Q: What does LAK on r2SCAN geometries give for a Ga atom (bonded to 4 O; 2.87 Å from the defect) at an O vacancy (charge +2; the missing O was bonded to 1 In, 1 Ga and 2 Zn; nearest metals Zn at 2.1 Å, Zn at 2.2 Å, Ga at 2.2 Å, In at 2.3 Å and Ga at 2.9 Å) in amorphous InGaZnO4 generated with a cooling rate of 3 K/ps (remark: such values missed their lab check; a learned potential made the glass)?
A: The quadrupole coupling C_Q of ⁷¹Ga is 16.0 MHz.